{"formula": "tetragonal NiAgCu2", "sg": "#139", "xc": "r2SCAN", "product of resistivity and electron mean free path in the ab plane [10⁻¹⁶ Ω m²]": 10.32, "ρ0λ along c [10⁻¹⁶ Ω m²]": 7.983, "isotropic Poisson ratio (VRH)": 0.361, "longitudinal sound velocity vl (polycrystalline) [km s⁻¹]": 4.781, "aggregate shear-wave velocity VS [km s⁻¹]": 2.230, "Debye temperature (elastic) [K]": 321.4}
{"formula": "tetragonal GeSiO4", "sg": "#82", "xc": "r2SCAN", "E_form [eV per atom]": -2.40}
{"formula": "tetragonal SnSiO4", "sg": "#88", "xc": "PBEsol", "C33 [GPa]": 220.1, "C44 [GPa]": 53.64, "isotropic Poisson ratio (VRH)": 0.339, "longitudinal sound velocity vl (polycrystalline) [km s⁻¹]": 7.136, "aggregate shear-wave velocity VS [km s⁻¹]": 3.522, "Debye temperature (elastic) [K]": 550.5}
{"formula": "NbRh3", "sg": "Pm-3m", "xc": "PBEsol", "remark": "without LO-TO splitting", "maximum zone-center phonon frequency (no LO-TO splitting) [cm^-1]": 222}
{"formula": "Ruddlesden-Popper Ba2SnO4", "sg": "I4/mmm", "xc": "PBEsol", "incompressibility [GPa]": 110}
{"formula": "hexagonal WAl5", "sg": "#182", "xc": "PBEsol", "D(E) averaged from about 0.4 eV below to about 0.4 eV above EF [states/eV per atom]": 0.186, "GH [GPa]": 103.4, "VRH Young's modulus [GPa]": 246.5, "C11 [GPa]": 255.3, "C12 [GPa]": 70.51, "C13 [GPa]": 63.31}
{"formula": "hexagonal AlWRuC", "sg": "#187", "xc": "PET-MAD-S 1.6 (machine-learned potential)", "E_form [eV per atom]": 0.02}
{"formula": "tetragonal Pt2Si", "xc": "PBEsol", "calculated bandgap [eV]": 0.00}
{"formula": "cubic TiSi2", "sg": "#225", "xc": "LAK", "D(E) averaged from about 0.2 eV below to about 0.2 eV above EF [states/eV per atom]": 1.104, "Fermi-surface average of vF [10⁵ m/s]": 3.609, "total-energy difference E − E_Fddd [meV/atom]": 726.3}
{"formula": "chalcopyrite AgGaSe2", "sg": "#122", "experimental value": "formation enthalpy -239.4 kJ/mol (298 K, EMF)", "xc": "PBEsol", "E_form [eV per atom]": -0.41}
{"formula": "orthorhombic Cd2HgS3", "sg": "#44", "xc": "PET-OMAD-S (machine-learned potential)", "GH [GPa]": 16.03, "VRH Young's modulus [GPa]": 44.13, "isotropic Poisson ratio (VRH)": 0.377, "longitudinal sound velocity vl (polycrystalline) [km s⁻¹]": 3.739, "aggregate shear-wave velocity VS [km s⁻¹]": 1.663, "Debye temperature (elastic) [K]": 191.3}
{"formula": "tetragonal BeZnS2", "sg": "#115", "xc": "HSE06", "remark": "doubtful: it includes the strain energy of another functional's geometry", "alloy formation enthalpy from the F-43m parent compounds ZnS and BeS [meV/atom]": 38.98}